First-principles data

Al₂GaN₃Zr₆ (space group C2/m) by PET-OMat-S (machine-learned potential) => bulk elastic modulus 123 GPa
Al₃AsP₂ (space group Cc) by PBEsol => bulk elastic modulus 82 GPa
GaRhRuTa (space group I4̄m2) by PBEsol => bulk elastic modulus 252 GPa
AuBaGeIn₂ (space group I4mm) by PET-OMAD-S (machine-learned potential) => bulk elastic modulus 54 GPa
O₆RuSr₄ (space group R3̄c) by SevenNet-l3i5 (machine-learned potential) => bulk elastic modulus 92 GPa
GeSnV (space group P3₂12) by r2SCAN => bulk elastic modulus 112 GPa
As₃SnZn₂ (space group Cc) by PBEsol => bulk elastic modulus 62 GPa
CaY4Pt5 (space group P4/mmm) by PBEsol => bulk elastic modulus 106 GPa
Co₄Pd (space group P3̄m1) by MEAM (force field) => bulk elastic modulus 219 GPa
Rh₂V (space group Pnma) by PBEsol => bulk elastic modulus 265 GPa
Au₃BiSn₃ (space group R3̄) by SevenNet-l3i5 (machine-learned potential) (remark: doubtful: it relaxed to a cell whose proportions differ from the given one's by over 8%) => bulk elastic modulus 51 GPa
Ag₅Au₂Cu (space group I4/mmm) by PBEsol => bulk elastic modulus 137 GPa